DFT results

At the HISS level, a (100) slab of Ir4CuGa3 (space group I4/mmm, no. 139) (d_slab = 8.5 Å) shows a density of states within about 0.2 eV of the Fermi level of 0.305 states/eV per atom. According to r²SCAN, a (110) slab of TiPd3Zn2 (space group P4/mmm, no. 123) (d_slab = 8.1 Å) has a density of states within about 0.2 eV of the Fermi level of 0.553 states/eV per atom, a spin polarisation near the Fermi level of 10.04 % and a largest spin moment on one atom of 1.044 μB. At the GGA-PBEsol level, a (101) slab of Ir4CuAl5 (space group P4/mmm, no. 123) (d_slab = 8.8 Å) shows a density of states within about 0.2 eV of the Fermi level of 0.475 states/eV per atom. According to r2SCAN+SOC, a (100) slab of Y4AsTe3 (space group I4/mmm, no. 139) (d_slab = 9.0 Å) (remark: doubtful) has a density of states within about 0.2 eV of the Fermi level of 0.439 states/eV per atom. According to HSE, a (11-20) slab of InAuCuBi (space group P3m1, no. 156) (d_slab = 8.7 Å) has a density of states within about 0.2 eV of the Fermi level of 0.472 states/eV per atom. At the HISS level, a (110) slab of WRu2Zn (space group P4/mmm, no. 123) (d_slab = 4.3 Å) shows a density of states within about 0.2 eV of the Fermi level of 0.562 states/eV per atom. At the DFT-LDA level, a sheet of 1T-TiTe2 (space group P-3m1) (1 layer) shows a density of states within about 0.2 eV of the Fermi level of 0.501 states/eV per atom. At the vdW-DF3-opt2 level, a (110) slab of Mg4Rh5Ge (space group P4/mmm, no. 123) (d_slab = 8.6 Å) shows a density of states within about 0.2 eV of the Fermi level of 0.748 states/eV per atom. According to HSE, Zr2MoGe2 (space group P4/mbm) has a density of states within about 0.2 eV of the Fermi level of 0.246 states/eV per atom. According to GGA-PBEsol, MoCo3Si5 (space group P3m1, no. 156) has a density of states within about 0.2 eV of the Fermi level of 0.229 states/eV per atom, a shear modulus (Hill average) of 90.36 GPa, a Young's modulus (Hill average) of 235.7 GPa, an elastic constant C11 of 329.8 GPa, an elastic constant C12 of 144.6 GPa and an elastic constant C13 of 131.7 GPa. According to DFT-LDA, NbMo2S2Se4 (space group Cm) has a density of states within about 0.2 eV of the Fermi level of 0.400 states/eV per atom. At the HISS level, the (101) surface of Ru2CoAl3 (space group P4/mmm) (13.9 Å film) (remark: doubtful: the cells may be in different spin or electronic states, so their differences needn't come from the stated change) shows a density of states within about 0.2 eV of the Fermi level of 0.333 states/eV per atom. At the HSE level, a (001) slab of Mg4CuGa (space group C2/c, no. 15) (d_slab = 4.8 Å) shows a density of states within about 0.2 eV of the Fermi level of 0.353 states/eV per atom. At the r2SCAN+SOC level, a (110) slab of TiRuRhZn (space group P4mm, no. 99) (d_slab = 8.6 Å) shows a density of states within about 0.2 eV of the Fermi level of 0.583 states/eV per atom. According to r²SCAN, a (11-20) slab of LaNiGe (space group P63/mmc, no. 194) (d_slab = 4.1 Å) has a density of states within about 0.2 eV of the Fermi level of 1.438 states/eV per atom. At the r²SCAN level, Cr3N (space group P6322) shows a density of states within about 0.2 eV of the Fermi level of 0.891 states/eV per atom. At the r²SCAN level, a (100) slab of CaRhIrSn2 (space group P4/nmm, no. 129) (d_slab = 6.6 Å) shows a density of states within about 0.2 eV of the Fermi level of 0.448 states/eV per atom. At the r2SCAN+rVV10 level, a (001) slab of nickel diantimonide (NiSb2) (space group Pa-3, no. 205) (d_slab = 6.2 Å) shows a density of states within about 0.2 eV of the Fermi level of 0.287 states/eV per atom. According to GGA-PBEsol, a (11-20) slab of MgScS2 (space group R-3m, no. 166) (d_slab = 5.4 Å) has a density of states within about 0.2 eV of the Fermi level of 0.684 states/eV per atom. According to GGA-PBEsol, a (100) slab of Ti3PdAl2 (space group Cmmm, no. 65) (d_slab = 9.5 Å) has a density of states within about 0.2 eV of the Fermi level of 1.271 states/eV per atom. According to optB88-vdW, a (010) slab of HfNb2MoC4 (space group C2/m, no. 12) (d_slab = 6.3 Å) has a density of states within about 0.2 eV of the Fermi level of 0.443 states/eV per atom. According to PBEsol+SOC, the (100) surface of TiNi8 (space group I4/mmm) (3.7 Å film) has a density of states within about 0.2 eV of the Fermi level of 1.660 states/eV per atom, a largest spin moment on one atom of 0.684 μB and a largest orbital moment on one atom, in size of 0.051 μB. At the r²SCAN level, a (110) slab of CaZnIn4 (space group Cmcm, no. 63) (d_slab = 13.0 Å) (remark: doubtful) shows a density of states within about 0.2 eV of the Fermi level of 0.368 states/eV per atom. According to BLYP, a (010) slab of LaNi2Zn5 (space group Immm, no. 71) (d_slab = 10.8 Å) has a density of states within about 0.2 eV of the Fermi level of 0.517 states/eV per atom.